Calculated properties

orthorhombic FePd3 (No. 59) by r²SCAN+SOC -> Fe orbital moment for magnetization along the a axis 0.073 Bohr magnetons, m_orb(Fe) for M ∥ b 0.066 Bohr magnetons
triclinic C18H13N3O3 (No. 2) by r²SCAN+rVV10 shifted to the HSE06 gap -> refractive index at 589 nm 3.13
monoclinic O8Sn3Sr2 (No. 12), holes by HSE06+SOC -> S at carrier concentration 1e+18 cm⁻³ and T = 300 K 732 μV/K, S at carrier concentration 1e+19 cm⁻³ and T = 300 K 534 μV/K, S at carrier concentration 1e+20 cm⁻³ and T = 300 K 335 μV/K, S at carrier concentration 1e+21 cm⁻³ and T = 300 K 141 μV/K
orthorhombic CoIrRuV (No. 47) by r2SCAN meta-GGA -> main component Vzz of the EFG tensor at Co 2.50 ×10²¹ V/m²
RbKS (Pnma), holes by r²SCAN+SOC -> (S²σ/τ)_max at room temperature 6.4 ×10¹⁰ W/(m K² s), (S²σ/τ)_max at T = 600 K 10 ×10¹⁰ W/(m K² s), (S²σ/τ)_max at T = 900 K 11 ×10¹⁰ W/(m K² s)
ZnSnP2(101) (I-42d)/CuInS2(101) (I-42d) heterojunction, fit 2 by r²SCAN+rVV10 (remark: this method missed its lab check) -> valence band offset of the film with respect to the substrate 0.08 eV
Mg2Ta2O7 (P-1) by r2SCAN meta-GGA -> effective mass of the hole polaron 14 mₑ
rhombohedral B2K2O6Zr (No. 166), substitutional Nb impurity at the Zr site, in the growth limit that most favours this defect by r²SCAN with HSE06 band edges -> E_f(q = +1, EF = E_VBM) -2.83 eV, E_f(q = 0, EF = E_VBM) 0.55 eV, E_f(q = -1, EF = E_VBM) 5.28 eV
rhombohedral NpTe8Tl4Y3 (No. 166) by r²SCAN+rVV10 -> calculated band gap in the presence of spin-orbit coupling 0.71 eV
Sr2ZrNbO6 (P4/mmm) by r2SCAN meta-GGA -> Curie–Weiss temperature 66 K
monoclinic CoN3Sr (No. 12), for T = 300 K by r2SCAN meta-GGA -> median group speed of heat-conducting phonon modes 2.3 km/s, median τph (heat carriers) 6.1 ps
NiAuI4 (C2/m) by r²SCAN+U+rVV10 -> Ni–I nearest-neighbor distance 2.73 Å, Au–I nearest-neighbor distance 2.77 Å